First-principles data

Formula; Space group; Case; Theory; Remark; Result
monoclinic Co2PtTiSi4; No. 6; -; DFT (r2SCAN); -; D(E) averaged from about 0.2 eV below to about 0.2 eV above E_F 0.457 states/eV per atom
WMoO6; P4/mmm; at 2.5 GPa; DFT-LDA; -; D(E) averaged from about 0.2 eV below to about 0.2 eV above E_F 0.086 states/eV per atom
trigonal copper indium oxide; No. 156; biaxially strained by -2.25% in the (0001) plane; DFT-LDA; -; "D(E) averaged from about 0.2 eV below to about 0.2 eV above E_F 0.428 states/eV per atom; Fermi-surface average of v_F 1.947 10⁵ m/s; strain energy 8.281 meV per atom; average in-plane normal stress (+ tensile, − compressive) -4.466 GPa"
rhombohedral Rh2Se3; No. 167; P = 1.5 GPa; DFT (r2SCAN); doubtful; D(E) averaged from about 0.2 eV below to about 0.2 eV above E_F 0.110 states/eV per atom
Mg2YCSb; P4/mmm; -; DFT (PBEsol); -; "D(E) averaged from about 0.2 eV below to about 0.2 eV above E_F 0.120 states/eV per atom; G_H 65.02 GPa; polycrystalline Young's modulus (Hill) 154.2 GPa; Poisson's ratio (Voigt–Reuss–Hill average) 0.186; isotropic aggregate V_P 5.988 km s⁻¹; polycrystalline transverse sound velocity 3.720 km s⁻¹"
tetragonal Cu5FBr4; No. 139; -; WC; -; D(E) averaged from about 0.2 eV below to about 0.2 eV above E_F 0.058 states/eV per atom
Zr5CN4; C2/m; +3% biaxial strain in the (001) plane; DFT (PBE); -; "D(E) averaged from about 0.2 eV below to about 0.2 eV above E_F 0.306 states/eV per atom; strain energy 33.04 meV per atom; average in-plane normal stress (+ tensile, − compressive) 13.38 GPa"
hexagonal WTiN2; No. 187; -; MS2; -; "D(E) averaged from about 0.2 eV below to about 0.2 eV above E_F 0.175 states/eV per atom; Fermi-surface average of v_F 2.601 10⁵ m/s"
CoV2Se4; C2/m; -1% uniaxial strain along [100]; DFT-LDA; -; "D(E) averaged from about 0.2 eV below to about 0.2 eV above E_F 0.715 states/eV per atom; strain energy 0.962 meV per atom; uniaxial stress (tension positive) -2.042 GPa"
rhombohedral AsRuO3; No. 160; biaxially strained by +0.8% in the (0001) plane; DFT (PBE); -; D(E) averaged from about 0.2 eV below to about 0.2 eV above E_F 0.613 states/eV per atom
rhombohedral Co2RbKO3; No. 166; -; DFT (PBEsol); not the ground state; "D(E) averaged from about 0.2 eV below to about 0.2 eV above E_F 0.493 states/eV per atom; spin polarization ratio near the Fermi energy -22.48 %; largest on-site spin moment 1.128 μ_B"
monoclinic Sn4Cu3Au; No. 12; -; DFT (r2SCAN); -; D(E) averaged from about 0.2 eV below to about 0.2 eV above E_F 0.298 states/eV per atom
AlB4As5; R3m; -; DFT (PBE); -; D(E) averaged from about 0.2 eV below to about 0.2 eV above E_F 0.060 states/eV per atom
Mo2NbS4TeSe; -; nanosheet; GFN1-xTB (tight binding); -; D(E) averaged from about 0.2 eV below to about 0.2 eV above E_F 0.492 states/eV per atom
hexagonal CuCo; No. 187; -; DFT (PBEsol); -; "D(E) averaged from about 0.2 eV below to about 0.2 eV above E_F 1.051 states/eV per atom; Fermi-surface average of v_F 3.040 10⁵ m/s; spin polarization ratio near the Fermi energy -66.77 %; largest on-site spin moment 1.534 μ_B"
ReWS4; -; nanosheet; DFT (PBE); -; D(E) averaged from about 0.2 eV below to about 0.2 eV above E_F 0.448 states/eV per atom